Relaxed structures from a DFT study of the reaction SiH3N(CH3)2* → N(CH3)2* + SiH3* on Si-terminated Mo3Si(110) precovered with 5.9 I per nm²

They can include metastable forms and reference structures, such as a clean host or a free molecule. Learned potentials proposed many of the starting structures, and made any amorphous part.

A slab (I8Mo48Si24), relaxed in rev-vdW-DF2 with the first 32 atoms held:
80
Lattice="11.9807 0 0 -3.9936 11.2955 0 0 0 25" pbc="T T F"
Si 5.99 0 6
Si 9.984 1.412 6
Si 1.997 2.824 6
Si 5.99 4.236 6
Si -1.997 5.648 6
Si 1.997 7.06 6
Si 5.99 8.472 6
Si -1.997 9.884 6
Mo 0.499 0.706 6.865
Mo 3.494 0.706 6.865
Mo -0.499 3.53 6.865
Mo 8.486 3.53 6.865
Mo 4.493 6.354 6.865
Mo 7.488 6.354 6.865
Mo 0.499 9.178 6.865
Mo 3.494 9.178 6.865
Mo 7.987 0.706 7.729
Mo 5.99 2.118 7.729
Mo 3.994 3.53 7.729
Mo 1.997 4.942 7.729
Mo 0 6.354 7.729
Mo -1.997 7.766 7.729
Mo 7.987 9.178 7.729
Mo 5.99 10.589 7.729
Mo 1.498 2.118 8.594
Mo 10.483 2.118 8.594
Mo 6.489 4.942 8.594
Mo 9.485 4.942 8.594
Mo 2.496 7.766 8.594
Mo 5.491 7.766 8.594
Mo -1.498 10.589 8.594
Mo 1.498 10.589 8.594
Si 3.993 1.41 9.429
Si -0.006 4.237 9.436
Si 3.987 5.651 9.441
Si 7.992 7.053 9.427
Si 3.986 9.878 9.44
Si 7.989 11.282 9.431
Si 7.987 2.836 9.451
Si -0.007 8.455 9.466
Mo 9.42 0.632 10.314
Mo 6.534 0.788 10.314
Mo 5.426 3.449 10.327
Mo 2.569 3.604 10.319
Mo 1.427 6.292 10.321
Mo -2.531 9.079 10.317
Mo 6.552 9.258 10.318
Mo -1.439 6.427 10.372
Mo 1.989 0.698 11.104
Mo -0.016 2.104 11.097
Mo 8.002 4.952 11.137
Mo 5.992 6.353 11.109
Mo 4.001 7.78 11.123
Mo -0.009 10.574 11.133
Mo 9.98 3.539 11.156
Mo 1.996 9.182 11.166
Mo 4.348 1.929 12.115
Mo 7.591 2.219 12.12
Mo 0.372 4.798 12.072
Mo 3.64 5.094 12.113
Mo 8.392 7.581 12.082
Mo 4.431 10.529 12.112
Mo 7.559 10.766 12.099
Mo -0.369 7.931 12.301
Si 6.046 0.037 12.712
Si 9.933 1.356 12.693
Si 2.054 2.826 12.67
Si 5.94 4.225 12.675
Si 1.976 7.017 12.697
Si 5.972 8.557 12.69
Si -2.017 9.831 12.68
Si -1.95 5.697 12.874
I 0.693 3.594 14.71
I 7.216 7.465 14.712
I 4.43 0.852 14.777
I 7.149 3.24 14.765
I 3.387 6.203 14.792
I -3.284 10.877 14.758
I -0.068 8.341 15.015
I 9.878 5.374 15.588
